r²SCAN+U predicts that ferrobustamite (FeCa5Si6O18) (T = 300 K) has a cubic anharmonic force as a percentage of the harmonic force at classical thermal displacements of 14, a percentage share of four-phonon interactions in the scattering of heat-conducting phonons of 11 and a coherence contribution to lattice thermal conductivity in percent of 21.
r²SCAN with spin–orbit coupling predicts that valence-band holes in GaSbS3 (No. 62) has a thermoelectric power at 600 K and a carrier density of 1e+18 cm⁻³ of 742 μV/K, a thermoelectric power at 600 K and a carrier density of 1e+19 cm⁻³ of 543 μV/K, a thermoelectric power at 600 K and a carrier density of 1e+20 cm⁻³ of 345 μV/K and a thermoelectric power at 600 K and a carrier density of 1e+21 cm⁻³ of 151 μV/K.